Simulation summary

vacancy-ordered double perovskite Rb2TiCl6 (Fm-3m), (111) surface, 22.8 Å film; LDA (remark: doubtful: it includes the strain energy of another functional's geometry); surface energy 0.15 J/m2
GeS, atomically thin sheet; HSE06; ionization energy 4.73 eV
MgZn₂S₂Se (I4̄m2); PBE; mean electron mass 0.17 m_e
SrBi3 (Pm-3m), (111) surface, 8.6 Å film; PBEsol; mean distance to the nearest neighbour 3.444 Å; distance between the film's outermost nuclei 5.572 Å; shortest distance between two atoms 3.437 Å
cubic BaSnO₃ (Pm3̄m); PBEsol; longitudinal speed of sound in a polycrystal 6.234 km/s; transverse speed of sound in a polycrystal 3.678 km/s; elastic Debye temperature 502.6 K; vs measured: longitudinal speed of sound = 6150 m/s (cubic, single crystal, 298 K), transverse speed of sound = 3333 m/s (cubic, single crystal, 298 K, flux-grown), Debye temperature = 522 K (ceramic, from elastic constants, 95% dense, ultrasonic pulse-echo)
TiNbAl4 (Amm2); PBEsol (remark: doubtful: it includes the strain energy of another functional's geometry); energy of formation -0.34 eV/atom
AlInNAs (P3m1); PBE+D3(BJ); calculated band gap 0.00 eV
VNb₂TaO₈ (Cmm2), neutral O vacancy (Vac_O) (site 4 of 4), 24-atom supercell, referenced to the pure elements; r2SCAN; defect formation energy 6.56 eV
GaAs (110), 4.1 Å thin film; MACE-MPA-0 (machine-learned potential); surface energy 0.53 J/m2; vs measured: surface energy = 0.86 J/m² (zinc-blende, (110) face)
Ag₄Te₃ (R3̄m); PET-MAD-S 1.6 (machine-learned potential); energy of formation -0.02 eV/atom
GeSb2Te4 (R-3m), (10-11) surface, 3.8 Å film; r2SCAN; work function 4.98 eV
AlSb, (110)-cut slab, thickness t ≈ 9 Å; PBEsol+D3; ionization energy 4.93 eV
MnFePd3Ni3 (Pmmm), Li substituting for Pd (next to 4 Mn, 4 Ni and 4 Pd), 16.7% Li; r2SCAN; lattice constant a 3.735 Å; lattice constant b 3.699 Å; lattice constant c 7.371 Å; mean distance from the doped site to its 12 nearest neighbours 2.668 Å; change in volume per atom -1.258 %
HfTa₂C₃ (101̄0) (P3̄m1), 8.3 Å thin film; PBEsol; work function 4.54 eV
zincblende AlP (110), 9.7 Å thin film; PET-MAD-S 1.6 (machine-learned potential); surface energy 1.00 J/m2
HfZrTi₂N₄ (100) (I4/mmm), 6.6 Å thin film; PBE; work function 2.30 eV